Simulation summary

r²SCAN+rVV10 run on ordered In₂Te₂Se₀.₅S₀.₅ [P3m1, no. 156] finished: ρ_calc = 5.65 g cm⁻³, E_hull (compound itself excluded from the hull) = 34 meV/atom, atomization energy per atom = 3.12 eV/atom
PBEsol run on Zr₃CN₂ [I4/mmm, no. 139] finished: electrical resistivity due to phonon scattering at 300 K along the least resistive direction = 11.53 micro-ohm cm, resistivity anisotropy ρ_max/ρ_min = 1.49, resistivity of a square wire of width 8 nm at 300 K = 22.0 micro-ohm cm
r2SCAN run on ordered K₂Se₀.₅S₀.₅ [R3̄m, no. 166] finished: net magnetic moment μ = 0.00 μB per atom
r²SCAN+rVV10 run on CaHgCl4 [P21/c] finished: pressure derivative of the average refractive index (dn/dP) = 60.73 10⁻³ per GPa, highest photoelastic stress coefficient = 51.8 per TPa, maximum acousto-optic figure of merit M_2 for longitudinal waves = 149.62 10⁻¹⁵ s³/kg, max. Brillouin FOM (n⁷p²/ρv) = 1435 10⁻⁹ m² s/kg